{"formula": "alpha-cristobalite SiO₂ (101) surface carrying 4.9 × 10¹⁴ single silanols/cm²", "case": "band of the Ta-O stretch of OH bonded to Ta (one mode per cell) at the reacting site after the step Ta-O-H* + HfCl4 → Ta-O-HfCl3* + HCl (earlier: TaCl5 binds at O-H and loses Cl as HCl, then H2O replaces the grafted group's Cl with OH, releasing HCl (four times)), in-plane cell area of 1.6 nm²", "xc": "DFT-PBEsol", "remark": "the product may have lower forms", "mean length of the stretching bonds [Å]": 1.867}